First-principles data

parallel-plate capacitor of wurtzite-type Ga0.67Sc0.33N(0001) with both Ag(111) plates grounded, 8 cation layers thick, ordered alloy with minority cations in zigzag chains, fcc Ag strained to match the film, abrupt interfaces, single domain by RPBE on r2SCAN+rVV10 geometries (remark: the same calculation in r2SCAN+rVV10 missed its lab check; includes any change in the interface's bonding) => Φn(P away from electrode) − Φn(P toward electrode) 0.74 eV
MFM capacitor at V = 0 (film: Pca21 HfO2 (001), both electrodes: Hf (0001)), 8 cation layers thick, hcp Hf strained to match the film, abrupt interfaces, single domain, polarization relative to cubic fluorite by PBEsol with a finer k-mesh on r2SCAN+rVV10 geometries (remark: the same calculation in r2SCAN+rVV10 missed its lab check; the electrode is strained by up to 5.6%; includes any change in the interface's bonding) => Φn(P away from electrode) − Φn(P toward electrode) -0.62 eV
parallel-plate capacitor of wurtzite-type Al0.67Sc0.33N(0001) with both Mo(110) plates grounded, 8 cation planes thick, ordered alloy with zigzag chains of the rarer cation, bcc Mo strained to fit the film, single domain, with In in place of all the outermost cations at its top interface, at the top electrode by RPBE on r2SCAN+rVV10 geometries (remark: the same calculation in r2SCAN+rVV10 missed its lab check; an interface reacted; includes any change in the interface's bonding) => Φn(P away from electrode) − Φn(P toward electrode) 0.34 eV
a shorted capacitor of polar (Pca21) ZrO2 (001) between W(110) electrodes, 8 cation planes thick, bcc W strained to fit the film, abrupt single-domain model, polarization counted from cubic fluorite, with 1/2 O removed and 1/2 F added for each outermost cation at its top interface, at the top electrode by TASK on r2SCAN+rVV10 geometries (remark: the same calculation in r2SCAN+rVV10 missed its lab check; includes any change in the interface's bonding) => Φn(P away from electrode) − Φn(P toward electrode) -0.17 eV
short-circuited WN(0001)/Al0.86B0.14N(0001)/WN(0001) capacitor with a wurtzite film and N-terminated electrodes, single-domain ordered alloy film of 8 cation planes, less abundant cation in zigzag chains, atomically sharp contacts to NiAs-type WN strained to the film by PBEsol with a finer k-mesh on r2SCAN+rVV10 geometries (remark: the same calculation in r2SCAN+rVV10 missed its lab check; the electrode is strained by up to 5.5%; an electrode reconstructed; includes any change in the interface's bonding) => Φn(P away from electrode) − Φn(P toward electrode) -0.45 eV
ferroelectric orthorhombic (Pca2_1) HfO2(001) sandwiched between IrAl(110) electrodes under short-circuit conditions, single-domain film of 8 cation layers, sharp interfaces, IrAl (CsCl structure) strained to the film lattice, P relative to cubic fluorite by TASK on r2SCAN+rVV10 geometries (remark: the same calculation in r2SCAN+rVV10 missed its lab check; sensitive to the k-mesh; includes any change in the interface's bonding) => Φn(P away from electrode) − Φn(P toward electrode) -0.27 eV
(0001) slab of GaN in the wurtzite structure between the SrO faces of shorted SrNbO3(001) electrodes, single-domain ferroelectric 8 cation planes thick, misfit taken up by straining cubic perovskite SrNbO3, abrupt interfaces by r2SCAN+rVV10 (remark: this method missed its lab check; an electrode reconstructed; carriers spilled into the film in r2SCAN+rVV10, so barriers and fields reflect a pinned band edge, not the interface; includes any change in the interface's bonding) => Φn(P away from electrode) − Φn(P toward electrode) 2.79 eV, effective screening length of the metal–ferroelectric interface 0.105 Å
hexagonal wurtzite Al0.67Sc0.33N(0001) slab between the Ti-terminated (111) surfaces of two TiN electrodes shorted together, 8 cation planes thick, ordered alloy with zigzag chains of the rarer cation, rock-salt TiN strained to fit the film, abrupt single-domain model, with Nb in place of the metal of the electrode's first plane at its top interface, at the bottom electrode by r2SCAN+rVV10 (remark: this method missed its lab check; the electrode is strained by up to 5.6%; includes any change in the interface's bonding) => Φn(P away from electrode) − Φn(P toward electrode) -1.08 eV, effective screening length of the metal–ferroelectric interface -0.042 Å
hexagonal wurtzite ZnO(0001) slab between the N-terminated (111) surfaces of two VN electrodes shorted together, thickness 8 cation planes, B1-VN strained in plane to the ferroelectric, atomically sharp interfaces, monodomain by LDA on r2SCAN+rVV10 geometries (remark: the same calculation in r2SCAN+rVV10 missed its lab check; an electrode reconstructed; a band edge is near the Fermi level in r2SCAN+rVV10, so carriers may spill into the film; includes any change in the interface's bonding) => Φn(P away from electrode) − Φn(P toward electrode) 0.70 eV
shorted FeCAP made of (001)-oriented Pca21 Hf0.5Zr0.5O2 and (100)-oriented, oxygen-terminated RuO2 electrodes, 8 cation planes thick, ordered alloy, rutile RuO2 strained to fit the film, abrupt single-domain model, polarization counted from cubic fluorite, with 1 O added for each outermost cation at its top interface, at the bottom electrode by PBEsol on r2SCAN+rVV10 geometries (remark: the same calculation in r2SCAN+rVV10 missed its lab check; carriers spilled into the film in r2SCAN+rVV10, so barriers and fields reflect a pinned band edge, not the interface; sensitive to spin; includes any change in the interface's bonding) => Φn(P away from electrode) − Φn(P toward electrode) 1.42 eV
MFM capacitor at V = 0 (film: Pca21 ZrO2 (111), both electrodes: Ru (0001)), 6 cation planes thick, hcp Ru strained to fit the film, abrupt single-domain model, polarization counted from cubic fluorite, with 1 O removed for each outermost cation at its top interface, at the top electrode by PBEsol with a finer k-mesh on r2SCAN+rVV10 geometries (remark: the same calculation in r2SCAN+rVV10 missed its lab check; includes any change in the interface's bonding) => Φn(P away from electrode) − Φn(P toward electrode) 0.19 eV
a shorted capacitor of polar (Pca21) Hf0.5Zr0.5O2 (001) between Ti-ended TiN(111) electrodes, 8 cation planes thick, ordered alloy, rock-salt TiN strained to fit the film, abrupt single-domain model, polarization counted from cubic fluorite, with Al in place of the metal of the electrode's first plane at its top interface, at the bottom electrode by LDA on r2SCAN+rVV10 geometries (remark: the same calculation in r2SCAN+rVV10 missed its lab check; electrons in the film probably pin an interface's barrier; includes any change in the interface's bonding) => Φn(P away from electrode) − Φn(P toward electrode) 0.51 eV
MFM capacitor at V = 0 (film: Pca21 Hf0.5Zr0.5O2 (111), both electrodes: Ru (0001)), 6 cation planes thick, ordered alloy, hcp Ru strained to fit the film, abrupt single-domain model, polarization counted from cubic fluorite, with Mo in place of the metal of the electrode's first plane at its top interface, at the bottom electrode by r2SCAN+rVV10 (remark: this method missed its lab check; includes any change in the interface's bonding) => Φn(P away from electrode) − Φn(P toward electrode) -0.29 eV, effective screening length of the metal–ferroelectric interface -0.037 Å
MFM capacitor at V = 0 (film: Pca21 Hf0.5Zr0.5O2 (001), both electrodes: Rh (111)), 8 cation planes in the ordered alloy film, lattice mismatch taken up by straining the fcc rhodium, sharp-interface monodomain model, polarization relative to the cubic fluorite parent by TASK on r2SCAN+rVV10 geometries (remark: the same calculation in r2SCAN+rVV10 missed its lab check; the electrode is strained by up to 5.4%; includes any change in the interface's bonding) => Φn(P away from electrode) − Φn(P toward electrode) -0.62 eV
shorted FeCAP made of (001)-oriented Pca21 Hf0.5Zr0.5O2 and (111)-oriented, tantalum-terminated TaN electrodes, 8 cation planes thick, ordered alloy, rock-salt TaN strained to fit the film, abrupt single-domain model, polarization counted from cubic fluorite, with 1/2 O added and 1/2 H added for each outermost cation at its top interface, at the top electrode by LDA on r2SCAN+rVV10 geometries (remark: the same calculation in r2SCAN+rVV10 missed its lab check; an electrode reconstructed; a band edge may be pinned at the Fermi level; includes any change in the interface's bonding) => Φn(P away from electrode) − Φn(P toward electrode) -0.89 eV
short-circuited Ru(0001)/wurtzite Al0.67Sc0.33N(0001)/Ru(0001) capacitor, 8 cation planes thick, ordered alloy with zigzag chains of the rarer cation, hcp Ru strained to fit the film, abrupt single-domain model, with 1/3 N removed for each outermost cation at its top interface, at the top electrode by RPBE on r2SCAN+rVV10 geometries (remark: the same calculation in r2SCAN+rVV10 missed its lab check; includes any change in the interface's bonding) => Φn(P away from electrode) − Φn(P toward electrode) 0.45 eV